First-principles data

When orthorhombic Cs₂H₂FI₃ (Fmm2, no. 42) is calculated with vdW-DF3-opt2, the hole effective mass (harmonic mean over directions) is 0.733 m₀.

When cubic Fr₂TlInCl₆ (Fm3̄m, no. 225) is calculated with HLE16, the hole effective mass (harmonic mean over directions) is 0.974 m₀.

We ran GGA-PBEsol on rhombohedral Al₄PAs₂Sb (R3m, no. 160) and found that its hole effective mass (harmonic mean over directions) is 0.264 m₀, its Hill shear modulus is 37.28 GPa, its isotropic Young's modulus in the Voigt–Reuss–Hill (VRH) scheme is 94.75 GPa, its C11 is 125.1 GPa and its C12 is 43.25 GPa.

We ran r2SCAN meta-GGA on tetragonal Ag₂GaAlO₄ (I4̄, no. 82) (remark: doubtful) and found that its hole effective mass (harmonic mean over directions) is 2.648 m₀.

We ran r2SCAN meta-GGA on Li2CdGeSe2Te2 (Fmm2) (remark: doubtful) and found that its hole effective mass (harmonic mean over directions) is 0.732 m₀.

We ran rMS-RPBEl on tetragonal AgBiF₄ (P4/mmm, no. 123) (remark: doubtful) and found that its hole effective mass (harmonic mean over directions) is 6.699 m₀.

We ran rVV10 on trigonal Zr₂HfS₂Se₄ (P3m1, no. 156) and found that its hole effective mass (harmonic mean over directions) is 0.268 m₀, its Hill shear modulus is 23.18 GPa, its isotropic Young's modulus in the Voigt–Reuss–Hill (VRH) scheme is 57.47 GPa, its C11 is 115.7 GPa and its C12 is 25.24 GPa.

When RbZnAlBr6 (P312) is calculated with GGA-PBEsol (remark: doubtful), the hole effective mass (harmonic mean over directions) is 1.441 m₀.